| Compound | Symmetry | Method | Formation energy [eV per atom] |
|---|---|---|---|
| tetragonal Al2 Ge1 Ni9 | P4/mmm, no. 123 | DFT-PBEsol | -0.41 |